{"formula": "rock-salt HfC", "sg": "Fm-3m", "xc": "PBEsol", "bulk modulus [GPa]": 256, "observed": "bulk modulus 241 GPa (298 K)"}